DFT results

## SnCaSr, slab cut parallel to the (110) plane, about 11 Å thick, with Mg for the outermost Ca
TASK results
CBM depth below vacuum: 2.27 eV